Simulation summary

At the PBEsol on HSE06 geometries level, interstitial Fe in monoclinic HfO2 (space group P21/c) (charge 0, spin 1, about C1 symmetry, nucleus: Hf with 7 O at 2.10 to 2.24 Å and 1 Fe at 2.73 Å, 2.73 Å from the atom with the most spin) (remark: hardly checked against measurements for such a metal; the orbital term is left out, and may be large; the isotropic part lacks core polarization) shows a Hf-177 isotropic HFCC of -1.86 MHz and an axial part (A∥ − A_iso)/2 of the ¹⁷⁷Hf hyperfine tensor of -0.66 MHz.